Task: estimate the PBEsol result for hafnium tantalum tungsten carbide (Hf2Ta3WC6) (space group Cm) (-1% biaxial strain parallel to (001)).
Answer: calculated VBM–CBM gap 0.00 eV

Task: estimate the PBEsol result for HfSiO4 (space group I41md) (remark: doubtful).
Answer: calculated VBM–CBM gap 3.26 eV
In experiments on HfSiO4 (amorphous), the band gap is 6.0 eV.

Q: What does PBE+D3 give for ordered MgSe0.25Te0.75 (space group Cm) (-1.5% biaxial strain parallel to (001))?
A: The calculated VBM–CBM gap is 2.00 eV.

Q: What does r²SCAN+D3(BJ) give for alpha-Sb2Te3?
A: The calculated VBM–CBM gap is 0.27 eV.
Experiment gives Sb2Te3 (R-3m) a band gap of 0.3 eV (tetradymite, 298 K).

Q: What does GW (G0W0 from PBE) give for ZB InP?
A: The calculated VBM–CBM gap is 1.21 eV.
In experiments on it, the band gap is 1.3 eV (300 K).

Q: What does r2SCAN give for sodium manganese fluoride (Na2MnF6) (space group Fm-3m)?
A: The calculated VBM–CBM gap is 3.28 eV.

Q: What does PBE give for NiPb2Se2Te (space group P3m1)?
A: The calculated VBM–CBM gap is 0.00 eV.

Q: What does PBE give for TaNb2VO10 (space group Pm) (-1.2% uniaxial strain along [010])?
A: The calculated VBM–CBM gap is 1.52 eV.